First-principles data

In$_{2}$S$_{3}$ (space group R$\bar{3}$c), shear strain of +5.4% between the [11$\bar{2}$0] and [1$\bar{1}$00] directions by DFT-PBEsol -> theoretical bandgap energy 0.43 eV; vs lab value: unstrained In2S3 (β, I41/amd): band gap 2.0 eV (direct)
V$_{5}$Nb$_{3}$ (space group P4/mmm) by PET-OMAD-S (machine-learned potential) -> C11 216.3 GPa, C12 131.0 GPa, C13 121.3 GPa, C33 217.5 GPa, C44 -1.12 GPa
HfGeO4 (space group I41/a), +4.5% shear strain between [110] and [001] by DFT-PBEsol -> E(ε) − E(0) 5.055 meV/atom, shear stress 3.419 GPa
MnFe$_{2}$Co$_{4}$Pt$_{2}$ (space group P3m1), +2% (0001) biaxial strain, out-of-plane dimension fixed by DFT-PBEsol -> magnetic moment 1.74 μB/atom
SnPt2S3Se3 (space group P3m1), -1.6% biaxial strain in the (0001) plane by evGW0@r2SCAN -> theoretical direct gap E$_{g}$,dir 1.899 eV
RhBiSe (space group P2$_{1}$3), P = 6 GPa by B3PW91 -> strong-absorption edge at α = 10 × 10⁴ cm⁻¹ 1.746 eV, optical reflectivity at a wavelength of 589 nm 52.59 %, optical constant n at 589 nm 6.005, extinction coefficient at 589 nm 1.262, optical constant n at 193 nm 1.203, extinction coefficient at 193 nm 2.623
PbHg$_{4}$S$_{5}$ (space group I4/mmm), keeping the PbCd$_{4}$S$_{5}$ lattice by DFT-PBEsol -> DOS within ~0.2 eV of E$_{F}$ 0.311 states/eV per atom
HgSbTe2 (space group Amm2) by PET-MAD-S 1.6 (machine-learned potential) -> volume per atom 30.3 Å^3/atom